Computed values

Task: estimate the DD-PBE0 on HSE06 geometries result for iron replacing boron in c-boron nitride (charge -1, spin 2, about D2d symmetry, nucleus: B with 4 N at 1.51 to 1.59 Å, 2.59 Å from the atom with the most spin, mean of 4 alike).
Answer: ¹¹B Fermi contact term A<sub>iso</sub> 2.70 MHz, axial part b of the boron-11 hyperfine tensor (where A∥ = a + 2b) 1.28 MHz, C<sub>Q</sub>(¹¹B) -0.55 MHz and ∫(ρ↑ − ρ↓) dV over the atom's Voronoi cell 0.015 electrons